Computed values

Compound  Space group  Functional  Remark  Mixing energy relative to AgSc2AsSe2 and AgSc2BiSe2 in the I-4m2 structure [meV/atom]
Ag2Sc4BiAsSe4  C222  HSE06 hybrid DFT  doubtful: it includes the strain energy of another functional's geometry  1.792